Simulation summary

When BiPt2La4 (space group I-42d, no. 122) is calculated with r2SCAN+rVV10, the shear elastic modulus is 15 GPa and the Young's modulus is 39 GPa. When Zr4YO9 (space group P1, no. 1) is calculated with r2SCAN, the shear elastic modulus is 77 GPa and the Young's modulus is 204 GPa. We ran Boltzmann equation in the hybrid HSE06 on CdAg2GeTe4 (space group I-42m, no. 121) and found that its off-diagonal fraction κOD/κL at room temperature from phonon Boltzmann transport at the HSE06 level is 6.69 %, its κL,max/κL,min at room temperature (HSE06, BTE) is 1.27, its phonon thermal conductivity κph in the direction where it is lowest, from the Boltzmann equation with HSE06 at room temperature is 1.13 W/(m·K), its mode-averaged relative phonon linewidth ⟨Γ/ω⟩ (HSE06 + BTE, 300 K) is 4.59 % and its κl,avg (HSE06, T = 300 K) is 1.3 W/(m·K). When IrFe2 (space group I4/mmm, no. 139) is calculated with G₀W₀@PBEsol, the G0W0/PBEsol hot-electron lifetime at 2 eV is 2.6 fs, the electron inelastic mean free path at 2 eV (G0W0 on top of PBEsol) is 1.3 nm, the electron inelastic mean free path at 5 eV (G0W0 on top of PBEsol) is 1.3 nm, the hole lifetime at 2 eV (G0W0 on PBEsol) is 3.8 fs, the hot-hole inelastic scattering length at 2 eV by G0W0 starting from PBEsol is 0.8 nm and the λ_maj/λ_min for 2 eV electrons (G0W0/PBEsol) is 13.2. When Pb5TlCa2 (space group Pbam, no. 55) is calculated with r2SCAN+rVV10, for the best-conducting or the mean polarisation, the Epl of the lowest plasmon mode (best-conducting or average polarization) is 12.18 eV. We ran AMSET (on r2SCAN's bands) on NaGaSi2O6 (space group C2/c) and found that its electron mobility in the photodiode is 73.3 cm²/(V s) and its μp in the photodiode is 3.2 cm²/(V s). When TiSBr (space group Pmmn, no. 59) is calculated with r2SCAN, the E(first peak) − E(first inflection) is 2.1 eV. We ran r2SCAN+U on Mn2Ba2O5 (space group Cmcm, no. 63) and found that its E_form is -2.52 eV atom⁻¹. We ran r2SCAN+rVV10 on Sc2SiS (space group I41/amd, no. 141) and found that its B0 is 92 GPa. We ran phonons alone in r2SCAN, at 300 K on Cu3SiS4 (space group I-42m, no. 121) and found that its electron MFP at room temperature (r²SCAN, incl. SOC correction if any) is 3.9 nm and its phonon-limited electrical resistivity at room temperature is 58.89 μΩ·cm. We ran r2SCAN on BiHg2Ce (space group P4/mmm, no. 123) and found that its computed band gap is 0.00 eV. When Cd2HgTe3 (space group Cc, no. 9) is calculated with r2SCAN+rVV10, the total magnetic moment per atom is 0.00 μB per atom. We ran r2SCAN+U on MnAlSbO5 (space group Pbam) and found that its total magnetic moment per atom is 0.00 μB per atom. We ran HSE06 on TiC2O6 (space group Pa-3, no. 205) and found that its computed band gap is 3.83 eV. When CoCrSi (space group Pnma, no. 62) is calculated with r2SCAN+DMFT at 600 K with a fixed double counting, the relative change in resistivity for a tenfold reduction in the assumed scattering rate is 2 %, the S²σ (paramagnetic, DMFT, T = 600 K) is 1.0 μW/(cm K²) and the electronic contribution to the thermal conductivity of the paramagnetic phase at 600 K (DMFT) is 5.9 W/(m·K). We ran r2SCAN on Ba2YF7 (space group C2/c) and found that its density is 5.45 g/cc, its formation energy ΔEcp relative to the most competing phases is 39 meV atom⁻¹ and its cohesive energy is 5.73 eV atom⁻¹.